First-principles data

compound & symmetry & system & functional & remark & energy relative to the R3m ordering with 0% unlike pairs [meV/atom] \\
\hline
Mg2HgZn2Te5 & R3m & R3m order with 25% unlike pairs & vdW-DF-C09 & doubtful: it includes the strain energy of another functional's geometry & -0.518 \\